{"formula": "RbI3", "sg": "Pnma", "case": "Te on I's site, site 4c at 0.13 0.25 0.54", "xc": "r2SCAN+rVV10 with HSE06 band edges", "remark": "further charges may be stable", "(−/+) defect level above the top of the valence band [eV]": 1.04, "(−/+) defect level below the bottom of the conduction band [eV]": 1.54}
{"formula": "Cd3Se2S", "sg": "Cc, monoclinic", "case": "substitutional F impurity at the S site, in the growth that favours it most", "xc": "r2SCAN+rVV10 with HSE06 band edges", "ΔEf(q = +1) with the Fermi energy at the VBM [eV]": -0.24, "ΔEf(q = 0) with the Fermi energy at the VBM [eV]": 1.43, "ΔEf(q = -1) with the Fermi energy at the VBM [eV]": 3.20}